DFT results

Crystal	Functional	Result
P63/mmc AuSn(10-10) on Pbcn CaB2O4(001)	r²SCAN+rVV10	shortest distance across the interface 2.28 Å; dipole-induced potential shift at the interface 1.10 eV
hexagonal Re(0001)/cubic VFeSb(110)	r²SCAN+rVV10	shortest distance across the interface 2.48 Å; dipole-induced potential shift at the interface 1.15 eV
face-centered cubic Pt(111)/cubic BeSe(111)A	r²SCAN+rVV10	shortest distance across the interface 2.31 Å
cubic TiC(100)/orthorhombic Rb<sub>2</sub>S<sub>3</sub>(110)	r²SCAN+rVV10	shortest distance across the interface 1.78 Å; dipole-induced potential shift at the interface 1.10 eV
hexagonal Ta<sub>4</sub>AlC<sub>3</sub>(0001)/cubic Mg<sub>2</sub>Si(111)	r²SCAN+rVV10	shortest distance across the interface 2.64 Å; dipole-induced potential shift at the interface 2.06 eV
orthorhombic Ba<sub>2</sub>PdF<sub>6</sub>(100)/SiC(100) (F-43m)	r²SCAN+rVV10	shortest distance across the interface 1.79 Å; dipole-induced potential shift at the interface -1.94 eV
cubic Ir(100)/zircon-type HfSiO<sub>4</sub>(101)	r²SCAN+rVV10	shortest distance across the interface 2.17 Å; dipole-induced potential shift at the interface 1.75 eV
cubic CuBr(100)/kesterite-type Cu<sub>2</sub>ZnSnS<sub>4</sub>(100)	r²SCAN+rVV10	shortest distance across the interface 2.18 Å